DFT results

HfZrO4 (Pc), La on Hf's site next to W on Hf's site, polar orthorhombic phase, Hf and Zr in alternate (001) planes, charge -2, spin 3/2, about C1 symmetry, nucleus: Zr with 7 O at 2.05 to 2.31 Å, 3.46 Å from the atom with the most spin | PBEsol on HSE06 geometries (remark: hardly checked against measurements for such a metal; the isotropic part lacks core polarization) | axial hyperfine parameter b of ⁹¹Zr (defined by A∥ = a + 2b): -0.51 MHz
monoclinic ZrO2 (P21/c), Mg on Zr's site next to a vacancy of O, charge -1, spin 1/2, on the O site with 3 Zr at a mean 2.09 Å, about C1 symmetry, nucleus: Zr with 7 O at 2.06 to 2.27 Å, 3.4 Å from the atom with the most spin | PBEsol on HSE06 geometries (remark: hardly checked against measurements for such a metal; the orbital term is left out, and may be large; the isotropic part lacks core polarization) | axial hyperfine parameter b of ⁹¹Zr (defined by A∥ = a + 2b): 0.50 MHz